With r2SCAN with HSE06 band edges, we obtain for a Mo-on-N antisite defect in orthorhombic Mg3MoN4 (space group Pmn21) (2a position, fractional coordinates 0, 0.83, 0.14, equilibrated with the crystal's decomposition phases) (remark: further charges may be stable) a ΔHf (EF = E_VBM + Eg/2) of 7.23 eV.
Calculations on a Si-for-As substitution in triclinic Ba(AsF6)2 (barium hexafluoroarsenate) (space group P1) (Wyckoff position 1a (0.9, 0.67, 0.74)) with r2SCAN+rVV10 with HSE06 band edges (remark: further charges may be stable) yield a 0–0 transition energy for electron capture starting from charge state 0 of 3.67 eV, a structural relaxation energy after a defect of charge 0 captures an electron of 2.53 eV, an average vibrational quantum for electron capture by a centre of charge 0 of 66 meV, a classical activation energy for non-radiative electron capture by a centre of charge 0 of 0.13 eV, a free-to-bound emission peak (radiative electron capture, initial q = 0) of 1.14 eV and an emission FWHM at 300 K for electron capture in charge state 0 of 1.04 eV.
With r2SCAN+rVV10 with HSE06 band edges, we obtain for interstitial Sr in Sr3BiN (space group Pm-3m) (in the growth that favours it most) (remark: further charges may be stable) a ΔHf (EF = E_VBM + Eg/2) of 2.69 eV.
With DFT (r2SCAN), we obtain for the neutral Ge vacancy in orthorhombic Cd2GeP4 (space group Pnma) (under germanium-rich conditions) a ΔEf of 1.6 eV.
Calculations on the (010) face of monoclinic SbTe5Y5 (space group C2/m) (outermost layer SbTe5Y5, subsurface SbTe5Y5) with r2SCAN+rVV10 yield a workfunction of 3.4 eV.
Calculations on the (10-11) face of hexagonal BaFe4O7 (space group P63/m) (outermost layer O, subsurface O and Fe, from the bulk band edges) with hybrid DFT (HSE06) yield an EA of 2.8 eV.
Calculations on the (11-20) face of rhombohedral Ce(HCO2)3 (cerium formate) (space group R3m) (outermost layer O, subsurface H, C and O, from the bulk band edges) with hybrid DFT (HSE06) yield a VBM depth below vacuum of 6.1 eV.
With r2SCAN+rVV10 with HSE06 band edges, we obtain for N on Se's site in Ag2Al2TeSe3 (space group C2) (site 2b at 0 0.74 0.5) a number of unpaired spins in charge state 0 of 1 and a number of unpaired spins in charge state -1 of 0.00.